DFT results

## HoPO4 in I41/amd
r2SCAN results
remark: 4f moments left out
net magnetization: 0.00 μB per atom

## La(OH)2Cl in P2_1/m, monoclinic
r2SCAN results
net magnetization: 0.00 μB per atom